Computed values

With HSE06, we obtain for AgBSe2 in I-42d a ΔH_f of -0.15 eV atom⁻¹. Calculations on the (100) face of SrIn8 in I4/mmm (slab thickness = 9.8 Å) with r2SCAN+D4 (remark: doubtful: it includes the strain energy of another functional's geometry) yield a surface formation energy of 0.40 J/m^2. Calculations on a neutral Hf antisite on the Ga site (Hf_Ga) in Hf2GaC in R3m (28-atom supercell, referenced to the pure elements) with MS1 (remark: doubtful: it includes the strain energy of another functional's geometry) yield a formation enthalpy of 1.83 eV. Calculations on LaNi3Zn2 in Cmcm with PBEsol yield a calculated bandgap of 0.00 eV. Calculations on a neutral Ga vacancy (next to 1 Ga and 1 Pd) in Sr3PdGa3 in P-1 (28-atom cell, from the pure elements) with PBEsol yield a formation enthalpy of 1.05 eV. With HSE06, we obtain for the (110) surface of Ni2AuCu in P4mm (7.7 Å film) a calculated bandgap of 0.00 eV. Calculations on the (010) face of Sr2Bi2O2Te3 in C2/m (slab thickness = 6.4 Å) with vdW-DF2 yield a calculated bandgap of 0.00 eV. With PBEsol, we obtain for the (10-11) face of V3Mn2Al2 in R-3m (slab thickness = 3.5 Å) a magnetization M of 0.95 Bohr magnetons per atom. Calculations on the (110) face of Ta5Ru3 in P4/mmm (slab thickness = 11.2 Å) with HSE06 yield an E_vac − E_F of 4.56 eV. Calculations on L12 TiPd3 with rVV10 (remark: doubtful: the average over energy may be far from the value at the Fermi level itself, and can even change the other way) yield a N(E) within ~0.4 eV of E_F of 0.934 states/eV per atom. Calculations on the (010) face of gallium(II) oxide in Immm (slab thickness = 9.9 Å) with r2SCAN yield an E_vac − E_VBM of 5.52 eV. With r2SCAN+D4, we obtain for a neutral In vacancy defect (v_In) (site 1 of 5) in In5AlAs6 in C2 (36-atom supercell, referenced to the pure elements) a formation enthalpy of 3.95 eV.